Simulation summary

Crystal & Symmetry & Theory & Result \\
\hline
Li7NBr4 & Imm2 & DFT (r2SCAN) & net spin moment 0.00 μ_B/atom \\
GaInS$_{3}$ & R3m & r2SCAN+rVV10 & hole effective mass in the heaviest direction 18.73 m_0; splitting between the top two valence bands at the VBM 0.21 eV; closest approach in energy of the next band to the lowest conduction band in the vicinity of the CBM 2.11 eV; minimum energy spacing between the highest and second-highest valence bands near the band edge 0.00 eV; splitting between the spin-up and spin-down conduction band minima 0.00 eV; splitting between the spin-up and spin-down valence band maxima 0.00 eV \\